[DFT (r2SCAN)] SrNi2Zn2 (Fddd): plasma frequency = 2.90 eV, rms Fermi velocity = 3.53 ×10⁵ m/s, resistivity times mean free path = 23.8 ×10⁻¹⁶ Ω m², lowest plasma frequency = 2.77 eV, highest plasma frequency = 3.09 eV, resistivity times mean free path along best axis = 21.5 ×10⁻¹⁶ Ω m²
[r2SCAN+rVV10] La₄GeSbN (Cmcm): plasma frequency = 2.26 eV, rms Fermi velocity = 3.25 ×10⁵ m/s, resistivity times mean free path = 34.0 ×10⁻¹⁶ Ω m², lowest plasma frequency = 1.54 eV, highest plasma frequency = 2.58 eV, resistivity times mean free path along best axis = 26.6 ×10⁻¹⁶ Ω m²
[DFT (r2SCAN)] La₂MoCrC₃ (Cm): plasma frequency = 1.98 eV, rms Fermi velocity = 2.12 ×10⁵ m/s, resistivity times mean free path = 29.0 ×10⁻¹⁶ Ω m², lowest plasma frequency = 1.50 eV, highest plasma frequency = 2.27 eV, resistivity times mean free path along best axis = 22.4 ×10⁻¹⁶ Ω m²
[DFT (r2SCAN)] Y₃Sc (Imm2): plasma frequency = 2.65 eV, rms Fermi velocity = 3.12 ×10⁵ m/s, resistivity times mean free path = 22.8 ×10⁻¹⁶ Ω m², lowest plasma frequency = 2.34 eV, highest plasma frequency = 3.03 eV, resistivity times mean free path along best axis = 18.1 ×10⁻¹⁶ Ω m²
[DFT (r2SCAN)] Y2IrIn8 (P4/mmm): plasma frequency = 4.77 eV, rms Fermi velocity = 7.64 ×10⁵ m/s, resistivity times mean free path = 17.4 ×10⁻¹⁶ Ω m², lowest plasma frequency = 3.52 eV, highest plasma frequency = 5.29 eV, resistivity times mean free path along best axis = 14.5 ×10⁻¹⁶ Ω m²
[r2SCAN+rVV10] Sr₄AuGa (P4/mmm): plasma frequency = 2.94 eV, rms Fermi velocity = 4.36 ×10⁵ m/s, resistivity times mean free path = 28.6 ×10⁻¹⁶ Ω m², lowest plasma frequency = 1.85 eV, highest plasma frequency = 3.35 eV, resistivity times mean free path along best axis = 22.4 ×10⁻¹⁶ Ω m²
[DFT (r2SCAN)] La₈RhIn₃ (P6₃mc): plasma frequency = 1.09 eV, rms Fermi velocity = 1.97 ×10⁵ m/s, resistivity times mean free path = 87.9 ×10⁻¹⁶ Ω m², lowest plasma frequency = 1.00 eV, highest plasma frequency = 1.26 eV, resistivity times mean free path along best axis = 68.2 ×10⁻¹⁶ Ω m²
[DFT (r2SCAN)] Ba₃In₂GeSi (Imm2): plasma frequency = 2.06 eV, rms Fermi velocity = 3.81 ×10⁵ m/s, resistivity times mean free path = 46.6 ×10⁻¹⁶ Ω m², lowest plasma frequency = 0.67 eV, highest plasma frequency = 2.86 eV, resistivity times mean free path along best axis = 24.3 ×10⁻¹⁶ Ω m²
[DFT (r2SCAN)] La₃V₂N₆ (I4/mmm): plasma frequency = 2.60 eV, rms Fermi velocity = 3.57 ×10⁵ m/s, resistivity times mean free path = 31.5 ×10⁻¹⁶ Ω m², lowest plasma frequency = 0.69 eV, highest plasma frequency = 3.14 eV, resistivity times mean free path along best axis = 22.1 ×10⁻¹⁶ Ω m²
[DFT (r2SCAN)] La₄Sn₂Sb (I-42d): plasma frequency = 1.44 eV, rms Fermi velocity = 1.80 ×10⁵ m/s, resistivity times mean free path = 47.0 ×10⁻¹⁶ Ω m², lowest plasma frequency = 1.42 eV, highest plasma frequency = 1.45 eV, resistivity times mean free path along best axis = 46.9 ×10⁻¹⁶ Ω m²
[DFT (r2SCAN)] La₂RuSn₂ (C2/m): plasma frequency = 1.70 eV, rms Fermi velocity = 2.13 ×10⁵ m/s, resistivity times mean free path = 40.0 ×10⁻¹⁶ Ω m², lowest plasma frequency = 1.37 eV, highest plasma frequency = 1.85 eV, resistivity times mean free path along best axis = 34.0 ×10⁻¹⁶ Ω m²
[DFT (r2SCAN)] LaMg₂Ni₃ (P6/mmm): plasma frequency = 4.18 eV, rms Fermi velocity = 5.51 ×10⁵ m/s, resistivity times mean free path = 15.9 ×10⁻¹⁶ Ω m², lowest plasma frequency = 3.49 eV, highest plasma frequency = 5.29 eV, resistivity times mean free path along best axis = 10.7 ×10⁻¹⁶ Ω m²
[DFT (r2SCAN)] Y₂RuB₆ (Pbam): plasma frequency = 1.55 eV, rms Fermi velocity = 3.32 ×10⁵ m/s, resistivity times mean free path = 75.1 ×10⁻¹⁶ Ω m², lowest plasma frequency = 1.16 eV, highest plasma frequency = 1.73 eV, resistivity times mean free path along best axis = 60.9 ×10⁻¹⁶ Ω m²
[DFT (r2SCAN)] CeNi₂P₂ (I4/mmm): plasma frequency = 2.66 eV, rms Fermi velocity = 2.96 ×10⁵ m/s, resistivity times mean free path = 21.7 ×10⁻¹⁶ Ω m², lowest plasma frequency = 2.56 eV, highest plasma frequency = 2.84 eV, resistivity times mean free path along best axis = 21.0 ×10⁻¹⁶ Ω m²
[DFT (r2SCAN)] Mg₅ZnSn₄ (P4/mmm): plasma frequency = 9.38 eV, rms Fermi velocity = 13.7 ×10⁵ m/s, resistivity times mean free path = 7.95 ×10⁻¹⁶ Ω m², lowest plasma frequency = 8.42 eV, highest plasma frequency = 9.83 eV, resistivity times mean free path along best axis = 7.33 ×10⁻¹⁶ Ω m²
[DFT (r2SCAN)] Pd₅Ga₂Al (Pbam): plasma frequency = 3.74 eV, rms Fermi velocity = 4.61 ×10⁵ m/s, resistivity times mean free path = 18.1 ×10⁻¹⁶ Ω m², lowest plasma frequency = 3.37 eV, highest plasma frequency = 3.97 eV, resistivity times mean free path along best axis = 15.2 ×10⁻¹⁶ Ω m²